DFT results

Compound; Space group; System; Theory; Remark; Result
MgZn5O6; #156; neutral Zn vacancy (VZn) (site 3 of 5), 36 atoms/cell; r2SCAN; doubtful: the moment doesn't fit the electron count, so bands are partly filled on this k-mesh; "total magnetization of the cell 1.81 μB; highest spin magnetic moment among all atomic sites 0.349 μB"
HfTiN2(1 1 0) surface; #123; 6.6 Å slab; PBE; doubtful: it includes the strain energy of another functional's geometry; E_surf 1.33 J/m²
AlInGa2O6; #146; -; LDA; -; heat of formation -2.51 eV per atom
Na4ZrCO6(1 0 0) surface; #5; 14.0 Å slab; PBE0@PBE; -; IP 6.09 eV